compound & case & functional & remark & initial-state ΔBE(Zn 1s) vs. the Zn mean in the defect-free film [eV] \\
\hline
amorphous InGaZnO4 (cooled at 3 K/ps) & Zn atom (neighbours O at 1.87, 1.92, 1.98 and 2.04 Å; nearest metal Zn at 3.11 Å), defect-free, quenched sample 5 & r²SCAN & not checked against measurements; a learned potential made the glass & -0.60 \\